First-principles data

formula & symmetry & case & functional & remark & ⁶⁹Ga principal hyperfine coupling constant (smallest in magnitude) [MHz] & gallium-69 hyperfine parameter along the principal axis of second-strongest coupling [MHz] & ⁶⁹Ga principal hyperfine coupling constant (largest in magnitude) [MHz] \\
\hline
wurtzite GaN & P6₃mc & Sn_Ga-Li_Ga associate, charge 0, spin 1/2, about C1 symmetry, nucleus: Ga with 4 N at 1.92 to 1.95 Å, 1.94 Å from the atom with the most spin & DFT-HSE06 & the isotropic part lacks core polarization & -101 & -102 & -104 \\